According to a mean-field microkinetic model on optB88-vdW//rev-vdW-DF2 (worse than guessing on published processes), thermal ALD of rhodium on the (111) surface of Rh from (methylcyclopentadienyl)(1,3-cyclohexadiene)rhodium, then O$_2$, then H$_2$ (doses: 10 Pa for 2 s then 100 Pa for 10 s then 100 Pa for 10 s, with 5 s purges, chd: 1,3-cyclohexadiene) (remark: this model missed its lab check; the model has no sink for the precursor's carbon, so any that stays limits growth; self-limited growth) has a net areal density of Rh atoms added per cycle at 200 °C of 3.1 atoms/nm², a net areal density of Rh atoms added per cycle at 300 °C of 2.2 atoms/nm² and a net areal density of Rh atoms added per cycle at 400 °C of 1.8 atoms/nm².